Computed values

crystal; case; functional; remark; result
polar o-phase (Pca21) HfO2 (011) film with 8 layers of metal ions and vacuum on both sides; c is the polar axis, positive surface N-doped and negative surface F-doped, each on 1 of its O sites per 37 Å² cell; r2SCAN on r2SCAN+rVV10 geometries; not checked against measurements; "surface energy σ (mean of both faces, relative to the crystal and free HF and NH3 and H2O at 0 K) 1.9 J/m2; energy relative to the bulk monoclinic (P21/c) phase and free HF and NH3 and H2O at 0 K 604.7 meV per cation; E(parent bulk) − E(monoclinic P21/c bulk) 61.7 meV per cation; electron potential energy in vacuum outside the positive polar surface minus that outside the negative one -0.18 eV"
isolated slab with 8 metal-atom layers built from bulk P21/c Hf0.5Zr0.5O2 in the (-111) orientation; alternating Hf/Zr layers, coverage of 4 H2O per 44 Å² surface cell on each side; r2SCAN on r2SCAN+rVV10 geometries; the same calculation in r2SCAN+rVV10 missed its lab check; "surface energy σ (mean of both faces, relative to the crystal and free H2O at 0 K) -0.4 J/m2; average adsorption energy E_ads per H2O molecule, referenced to the clean slab (negative if favourable) -1.112 eV"
polar o-phase (Pca21) ZrO2 (111) film with 10 layers of metal ions and vacuum on both sides; polar along c, each face carrying 4 H2O per 46 Å² cell, with 1 H⁺ fewer on the positive face and 1 more on the negative face; r2SCAN+rVV10; not checked against measurements; "surface energy σ (mean of both faces, relative to the crystal and free H2O at 0 K) -0.3 J/m2; energy with respect to the bulk monoclinic (P21/c) phase and isolated H2O at 0 K -10.8 meV per cation; E(parent bulk) − E(monoclinic P21/c bulk) 34.8 meV per cation; E_ads(H2O) per cell vs. the bare slab (negative = favourable) -11.780 eV"